First-principles data

[ωB97M-V/C-PCM//B3LYP-D4] the aqueous cleavage of the Si-Br bond of Si(SiH3)3-Br (a cluster model of silicon after a halogen's etch) by water, 4 further explicit waters, in pure water, associative path (remark: this method missed its lab check; rough, as its top isn't a saddle): Gibbs energy of activation at 25 °C taken as the largest increase from the reactants or any preceding minimum = 43.1 kJ mol⁻¹, log10 of the Eyring rate constant per bond (s⁻¹) in pure water at 25 °C = 5.2
[r²SCAN with semicore states] amorphous In-Ga-Zn oxide (In:Ga:Zn = 2:1:2), In atom (bonded to 5 O at 2.03 to 2.24 Å), defect-free, quenched sample 7 (remark: such values missed their lab check, which had only other elements; a learned potential made the glass): ¹¹⁵In quadrupolar coupling constant C_Q = -329 MHz
[r²SCAN molecular dynamics] amorphous SiO2 with 4.1 nm⁻² Si-CH3, recoil ejection of Si(CH3)2 from the surface, 15.83 eV recoil of Si(CH3)2 as a whole along the outward surface normal, 2 Si-O bonds to the surface, Si 2.64 Å below the highest atom, 1.45 nm² cell, 0 K, single trajectory, departing fragment = kicked atoms plus any ligands still attached, minus any atoms that broke away (remark: a learned potential made the glass): surface-ward force on the departing fragment at 7.45 fs = 5.59 eV/Å, surface-ward force on the departing fragment at 15.94 fs = 5.94 eV/Å, surface-ward force on the departing fragment at 24.02 fs = 5.07 eV/Å, surface-ward force on the departing fragment at 35.1 fs = 1.73 eV/Å, surface-ward force on the departing fragment at 46.32 fs = 1.77 eV/Å, surface-ward force on the departing fragment at 57.96 fs = 3.34 eV/Å
[DFT-HSE06] Al1 N1, Mg at the Al position complexed with H at an interstitial site, charge +1, spin 1/2, about Cs symmetry, nucleus: N with 3 Al at 1.91 Å and 1 Mg at 2.23 Å, with the most spin: isotropic hyperfine parameter A_iso of ¹⁴N = 15.6 MHz, axial part b of the ¹⁴N hyperfine interaction (A∥ = a_iso + 2b) = 29.8 MHz, ¹⁴N NQCC = 5.09 MHz, quadrupole asymmetry parameter = 0.02, spin-up minus spin-down electron count in the atom's Voronoi cell = 0.631 electrons, s-projected spin magnetization within the atom's PAW sphere = 0.014 electrons
[rev-vdW-DF2//r²SCAN+rVV10] adsorbate-free Ir(111), reaction W(CO)6 → W(CO)5* + CO* (dissociative adsorption), 1.02 nm² surface cell (remark: not checked against measurements): energy of reaction from isolated reactants to product, at the best site identified = -3.36 eV
[r²SCAN+rVV10//rev-vdW-DF2] Al(CH3)3* + RhCl(PF3)2* → Al(CH3)3Cl* + Rh(PF3)2* on Rh(100) (remark: this method puts whole depositions too far uphill; a bond is so stretched that an adsorbate may be little more than its pieces; a ligand is bound by another atom than usual): reaction energy with each species adsorbed separately = 1.25 eV
[DFT-HSE06] monoclinic ZrO2 (P21/c), Mg on Zr's site next to Si on Zr's site, charge -1, spin 1/2, about C1 symmetry, nucleus: O with 2 Zr at 2.09 to 2.15 Å, with the most spin (remark: this charge is never the stable one): principal component of A(¹⁷O) with the smallest absolute value = 78.6 MHz, principal component of A(¹⁷O) with the second-largest magnitude = 81.0 MHz, largest-magnitude principal value of the ¹⁷O hyperfine tensor = -302 MHz, core-polarisation term of the isotropic ¹⁷O HFCC = 109 MHz
[DFT-HSE06] O1 Zn1, S at the O position, total magnetic moment 0 μB for q = +2 and 1 μB for q = +1 (remark: one charge is never the lowest (negative U); one vibration describes it poorly; from an extrapolated curve; such barriers missed their lab check, and real ones can be far lower): ΔE_b for electron capture, q = +2 (classical, from potential energy curves along the configuration coordinate) = 0.07 eV, Marcus-theory energy barrier to electron capture, initial charge +2 = 0.01 eV, Marcus-theory energy barrier to hole capture, initial charge +1 = 0.56 eV
[optB88-vdW//rev-vdW-DF2] the reaction Ru(CH2CHCH2)2(cod)* → Ru(CH2CHCH2)(CH2CHCH)(cod)* + H* on Ru(0001) precovered with 7.5 NH per nm², 1.59 nm² cell, cod: 1,5-cyclooctadiene (remark: the same calculation in rev-vdW-DF2 missed its lab check on clean surfaces' barriers; the layer has a lower arrangement that the search missed; any barrier to entering the layer is left out): E_a,app (from the gas-phase reactant) = -0.61 eV
[DFT-r2SCAN] amorphous In-Zn oxide (In:Zn = 5:1), O atom (bonded to 4 In; 3.43 Å from the defect) at interstitial H (charge +1; as a hydroxyl; nearest metals In at 2.4 Å, In at 2.6 Å, Zn at 2.8 Å, In at 2.8 Å and In at 2.8 Å) (remark: such values missed their lab check; a learned potential made the glass): electric quadrupole coupling constant C_Q of the O-17 nucleus = 3.40 MHz, η (EFG) = 0.53
[r²SCAN on r²SCAN+rVV10 geometries] bare Cu(111), C atom (in a molecule with no bond to the surface; bonded to H, N and C; one of 2 alike) of intact adsorbed pyrrole, coverage 1.14 per nm² (remark: a charge-transfer final state, so the main line may lie higher): atoms-in-molecules (AIM) charge on C with the core vacancy present and its charge counted = -0.80 e, adsorbate Bader electron gain in the core-hole state (overstates charge transfer) = 0.55
[PBEsol on r²SCAN geometries] Mo1 Si2 (I4/mmm), Co in solid solution, element-rich limits at μ_i = μ_i(pure element) or where a vacancy formation energy reaches zero, other compounds neglected (remark: the same calculation in r2SCAN missed its lab check; may not be converged with the cell's size; this route is in doubt): activation energy for Mo-vacancy-mediated diffusion at equilibrium under Mo-rich conditions, referenced to the most stable site = 10.03 eV, equilibrium activation energy for diffusion by the Si vacancy mechanism, relative to its most stable site (Mo-rich limit) = 2.24 eV, equilibrium activation energy for diffusion by the Mo vacancy mechanism, relative to its most stable site (Si-rich limit) = 7.84 eV, activation energy for Si-vacancy-mediated diffusion at equilibrium under Si-rich conditions, referenced to the most stable site = 5.46 eV
[r²SCAN-D4/SMD//B3LYP-D4 with no outer waters] the aqueous conversion of [Pb(C3H3O4)(H2O)3]⁺ (roughly square pyramidal, singlet, ligand bound by 2 carboxyl O, protonated at carboxyl O) to [Pb(C3H3O4)(H2O)5]⁺ (capped trigonal prismatic, singlet, ligand bound by 2 carboxyl O, protonated at carboxyl O), balanced by liquid water; ligand, in any protonation state: malonate (remark: not checked against measurements): standard free energy change ΔG° at 25 °C = 5.7 kJ mol⁻¹
[DFT-PBEsol] perovskite BaTiO3 with 1 Bi for Ba and 1 Sc for Ti in 8 formula units, one quasi-random cell, stress-free, space group R3m, pseudocubic axes a ≤ b ≤ c (remark: the same calculation in PBEsol on the r2SCAN+rVV10 structure missed its lab check): clamped-ion permittivity ε_∞,a = 5.84, high-frequency relative permittivity ε_∞ in the b direction = 5.84, clamped-ion dielectric constant in the c direction = 5.84
[HISS] an In dangling bond (backed by two As and two O) with added OH near the interface of Al2O3 on In-terminated InAs(001), 1.0 Å into the InAs from interface 1, the upper cation-terminated (001) face of InAs against Al2O3 (remark: one site in one model; shallow levels aren't counted; a lower structure may be missing; the passivant also bonds to other atoms): defect charge q stable over the whole InAs bandgap = 0.00 e
[LAK on r²SCAN geometries] a-InGaO (In:Ga = 2:1), In atom (bonded to 6 O at 2.14 to 2.46 Å), undefected host, quenched structure no. 6 (remark: such values missed their lab check, which had only other elements; a learned potential made the glass): ¹¹⁵In quadrupolar coupling constant C_Q = -178 MHz
[r²SCAN with a full core hole] a-InZnO (In:Zn = 1:1), O atom (neighbours In at 2.14 Å (which has 5 O), In at 2.15 Å (4 O), In at 2.16 Å (4 O); 1.53 Å from the defect) at an O vacancy (charge +2; the missing O was bonded to 4 In; nearest metals In at 1.7 Å, In at 2.5 Å, In at 2.7 Å, In at 2.7 Å and Zn at 3.5 Å), broadening width 1 eV, energies corrected to reproduce the experimental peak in ZnO (remark: such values missed their lab check; a learned potential made the glass; the structure isn't a minimum in HSE06): O K-edge XANES onset energy at σ = 0.25 Mb = 531.07 eV, center of gravity of the O K-edge absorption from 528 to 548 eV = 538.01 eV, position of the 1st of 2 absorption peaks at the O K edge = 532.2 eV, absorption peak position E_peak at the O K edge (peak 2 of 2) = 537.8 eV
[rev-vdW-DF2//r²SCAN+rVV10] clean Ge(001)-(2×1) surface, neutral S atom on Ge's site, 1.28 nm² surface cell (remark: r2SCAN+rVV10 missed its lab check; may include the trapping of the dopant's carrier): segregation energy from the ninth to the top atomic layer, negative if favourable = -2.45 eV, layer-9-to-layer-2 segregation energy, negative values favour segregation = -1.08 eV, E_seg(9→3), inter-row site, negative = favourable = -0.31 eV, sixth-layer segregation energy, referenced to the ninth layer, negative if favourable = -0.11 eV
[binary-encounter-Bethe (BEB) theory on G0W0 levels//ωB97X-D3(BJ)] gaseous Al(NCO), name: (isocyanato)aluminium (remark: not checked against measurements): total electron impact ionisation cross-section at 10 eV = 0.148 Å², total electron impact ionisation cross-section at 12 eV = 0.740 Å², total electron impact ionisation cross-section at 15 eV = 1.81 Å², total electron impact ionisation cross-section at 20 eV = 3.52 Å², total electron impact ionisation cross-section at 30 eV = 5.84 Å², total electron impact ionisation cross-section at 50 eV = 7.62 Å²
[RPBE] a Ge dangling bond (backed by three Si) near the interface of SiO2 on relaxed Si0.75Ge0.25(001), 0.5 Å into the Si0.75Ge0.25 from interface 2, total charge 0, reaction: Ge• + HF → Ge-F + H (remark: one path at one site in one model; not checked against measurements): ΔE(∞), reactants and products each at infinite separation = 1.45 eV
[HSE06+D3(BJ)] O interstitial near the amorphous HfO2/monolayer WSe2 interface, in amorphous HfO2, 6.8 Å away from interface 2, relaxed coordination 2 × Hf + 1 × O in charge state 0 and 3 × Hf in charge state -2 (remark: one site in one model; its depth differs with its charge): spin-only total magnetic moment of the supercell, charge state -2 = 0.00 μ_B, distance from the O atom to its nearest bonded neighbor, Hf, in the -2 charge state = 2.040 Å, IAO charge of the O atom, charge state -2 = -0.81 e
[ωB97X-D3(BJ)] the gas-phase abstraction Rh(EtCp)(CO)2 + F → Rh(cyclo[C(CHCH3)CHCHCHCH])(CO)2 + HF: C–H interatomic distance for the bond that reacts in the first reactant = 1.10 Å, Mayer's bond order for the reacting carbon-hydrogen bond in the first-listed reactant = 0.94, Rh Hirshfeld charge (first reactant) = 0.21 e, partial charge on the reacting carbon atom of the first reactant (Hirshfeld) = -0.07 e
[PBEsol on HSE06 geometries] 4H-SiC, Mg at the Si position complexed with P at the C position, 4H polytype, +2 charge state, spin-3/2, both on k sites (C and Si), roughly C3v symmetry: net spin magnetization summed over all C sites = 2.42 electrons, net spin magnetization summed over all Mg sites = 0.11 electrons, net spin magnetization summed over all P sites = 0.20 electrons, net spin magnetization summed over all Si sites = 0.27 electrons
[DFT-PBEsol] P21/c-phase ZrO2 with 3.12% of the cation sites taken by Al and 1.56% of the anion sites taken by H, zero stress, one Zr31AlO63H special quasirandom structure (SQS) (remark: not checked against measurements): relative energy (polar Pca2_1 phase = 0) = -46.8 meV per formula unit
[r²SCAN-D4/SMD//B3LYP-D4] NH3-mediated hydrolytic cleavage of the Si–Si bond of the silicon model cluster SiH(OH)2-SiH3 in water, explicit solvation by 3 further H2O, 1 mol dm⁻³ etchant, by an associative mechanism (remark: this method missed its lab check): Gibbs energy of activation at 25 °C taken as the largest increase from the reactants or any preceding minimum = 45.2 kJ mol⁻¹, log10(k_Eyring/s⁻¹) per bond at 25 °C with 1 mol/L etchant = 4.9
[ωB97M-V//ωB97X-D3(BJ)] the gas-phase ion-pair formation e⁻ + MnCp(CO)(N2) → Mn(CO)(N2)⁺ + Cp⁻ + e⁻ (remark: not checked against measurements; a ground state's spin is unsure): 0 K thermochemical threshold energy = 7.75 eV
[DD-PBE0 on HSE06 geometries] Ga1 P1, N at the P position complexed with Si at the Ga position, charge 0, spin 1/2, about Cs symmetry, nucleus: P with 4 Ga at 2.36 to 2.38 Å, 6.13 Å from the atom with the most spin, mean of 2 alike (remark: probably depends on the cell's size; the isotropic part lacks core polarization): isotropic ³¹P hyperfine coupling constant = 85.7 MHz, axial hyperfine parameter b of phosphorus-31 (with A∥ = a + 2b) = 2.70 MHz
[r²SCAN+rVV10] Br-terminated Si(001)-(2×1), neutral Sb atom on Si's site, 2.36 nm² surface cell: mean bond length ⟨d(Sb–host)⟩ for Sb at a site in the 6th atomic layer = 2.56 Å, mean antimony–host bond length in the ninth atomic layer = 2.55 Å, average length of the Sb–host bonds at a top-layer site lacking its Br = 2.63 Å
[r²SCAN+rVV10 + spin-orbit coupling] Co adatom on a freestanding 1T-phase HfS2 monolayer (remark: depends on the cell's size; such values missed their lab check): (0/−) charge transition level above the VBM = 1.61 eV, (0/−) charge transition level below the CBM = -0.05 eV, defect level ε(0/-1) with respect to the vacuum level = -5.03 eV
[r²SCAN+rVV10] amorphous HfO2 with 6.7 OH per nm², reaction O-H* + Ta(NMe2)5 → O-Ta(NMe2)4* + HNMe2 (first ligand exchange), 1.19 nm² cell (remark: this method missed its lab check on barriers; a barrierless path may exist; one patch of a glass that a learned potential made; the path ends above the lowest product, and the step's own rise may be far lower): E_a,overall incl. desorption (largest energy increase from any state to a later one) = 0.32 eV
[B3LYP-D4/C-PCM] third intermediate in breaking the Si-N bond of the SiCN model cluster SiF3-NHCH3 with HF2⁻ ions in water, 3 further explicit waters, etchant at 1 mol/L, associative path; at this point: adduct: interatomic distance r(Si-N) for the bond to the departing group = 1.963 Å
[HISS] interstitial H in amorphous In-Si-Zn oxide (In:Si:Zn = 3:1:2), 145-atom sample no. 4, Fermi level at the conduction band minimum, against ½H2 (remark: a learned potential made the glass; the activation energy is too high, to judge by measurements on In-Ga-Zn oxides): E_form,min + E_mig (long-range), charge +1 = 0.45 eV